Computed values

Calculations on amorphous La₀.₄₆Nb₀.₄Al₀.₁₄Ox with r2SCAN with HSE06's shift (remark: a learned potential made the glass) yield a computed optical band gap (Tauc) of 4.553 eV and a n at 633 nm of 2.045.
With r2SCAN with HSE06's shift, we obtain for amorphous Ge–Sb–Te (24 at.% Ge, 36 at.% Sb and 40 at.% Te) (remark: a learned potential made the glass; this method failed a lab check: Tauc gap, between like materials) a computed optical band gap (Tauc) of 0.327 eV.
With r2SCAN with HSE06's shift, we obtain for amorphous In₀.₅₈Sn₀.₃₁Si₀.₀₆W₀.₀₅Ox (remark: a learned potential made the glass) a computed optical band gap (Tauc) of 2.669 eV and a n at 633 nm of 2.074.
Calculations on amorphous Hf94Zr6 oxynitride with 45% N with r2SCAN with HSE06's shift (remark: a learned potential made the glass) yield a computed optical band gap (Tauc) of 3.333 eV and a n at 633 nm of 2.451.
Calculations on amorphous TaBaOx (Ta:Ba = 95:5) with r2SCAN with HSE06's shift (remark: a learned potential made the glass) yield a computed optical band gap (Tauc) of 4.593 eV and a n at 633 nm of 2.079.
Calculations on amorphous Ti₀.₅₃Ta₀.₃Al₀.₁₇Ox with r2SCAN with HSE06's shift (remark: a learned potential made the glass) yield a computed optical band gap (Tauc) of 4.234 eV and a n at 633 nm of 2.182.
With r2SCAN with HSE06's shift, we obtain for amorphous Al42Ti30Zr16La12 oxide (remark: a learned potential made the glass) a computed optical band gap (Tauc) of 4.315 eV and a n at 633 nm of 2.046.
With r2SCAN with HSE06's shift, we obtain for amorphous lanthanum silicon oxynitride (La₀.₇₉Si₀.₂₁O₀.₇₈₆N₀.₅₄₆) (remark: a learned potential made the glass) a computed optical band gap (Tauc) of 3.166 eV and a n at 633 nm of 2.283.
With r2SCAN with HSE06's shift, we obtain for amorphous Hf₀.₅₇Al₀.₃₆Zr₀.₀₇Ox (remark: a learned potential made the glass) a computed optical band gap (Tauc) of 5.468 eV and a n at 633 nm of 1.971.
With r2SCAN with HSE06's shift, we obtain for amorphous silicon magnesium oxynitride (Si₀.₉₃Mg₀.₀₇O₀.₂₄₆N₁.₁₂₂) (remark: a learned potential made the glass) a computed optical band gap (Tauc) of 4.600 eV and a n at 633 nm of 1.945.
With r2SCAN with HSE06's shift, we obtain for amorphous InSnWOx (In:Sn:W = 90:5:5) (remark: a learned potential made the glass) a computed optical band gap (Tauc) of 2.307 eV and a n at 633 nm of 2.140.
With r2SCAN with HSE06's shift, we obtain for amorphous Al₀.₆₄Zr₀.₂₇Si₀.₀₉Ox (remark: a learned potential made the glass) a computed optical band gap (Tauc) of 5.546 eV and a n at 633 nm of 1.831.